Calculated properties

Within transition-state theory on rev-vdW-DF2//r2SCAN+rVV10, the etch step (*O)2Si(CH3)2 + HCl(g) → (*O)2SiCl(CH3) + CH4(g) (HCl replacing CH3) on amorphous SiO2 with 4.1 Si-CH3 per nm² (at the Si that starts bonded to O at 1.64, O at 1.65, C at 1.84 and C at 1.85 Å, whose 1.84 Å bond breaks, 1.45 nm² cell) (remark: r2SCAN+rVV10 missed its lab check on barriers; may include the release of crowding strain; one patch of a glass that a learned potential made; one site of one small amorphous model) is found to have a log10 of the rate of crossing the barrier in s⁻¹ (from the gas at 1 Torr, per free site, 25 °C) of -23.5, a log10 of the rate of crossing the barrier in s⁻¹ (from the gas at 1 Torr, per free site, 250 °C) of -12.4, a log10 of the rate of crossing the barrier in s⁻¹ (from the gas at 1 Torr, per free site, 600 °C) of -6.4, a log10 of the rate constant of crossing the barrier in s⁻¹ (from the adsorbed state, 25 °C) of -19.0, a log10 of the rate constant of crossing the barrier in s⁻¹ (from the adsorbed state, 250 °C) of -6.0 and a log10 of the rate constant of crossing the barrier in s⁻¹ (from the adsorbed state, 600 °C) of 0.8.
Within transition-state theory on r2SCAN+rVV10, the etch step (*Ge)2(*SiH)SiF + HF(g) → (*Ge)(*SiH)SiF2 + *GeH (HF breaking the Si-Ge back bond; Ge in place of two of the site's Si neighbours) on (2×1)-reconstructed Si(100) carrying one H on every dimer atom (periodic surface cell, 1.18 nm² in area) (remark: this method missed its lab check on barriers) is found to have a log10 of the rate of crossing the barrier in s⁻¹ (from the gas at 1 Torr, per free site, 25 °C) of -14.6, a log10 of the rate of crossing the barrier in s⁻¹ (from the gas at 1 Torr, per free site, 250 °C) of -7.1, a log10 of the rate of crossing the barrier in s⁻¹ (from the gas at 1 Torr, per free site, 600 °C) of -3.0, a log10 of the rate constant of crossing the barrier in s⁻¹ (from the adsorbed state, 25 °C) of -10.8, a log10 of the rate constant of crossing the barrier in s⁻¹ (from the adsorbed state, 250 °C) of -1.0 and a log10 of the rate constant of crossing the barrier in s⁻¹ (from the adsorbed state, 600 °C) of 4.3.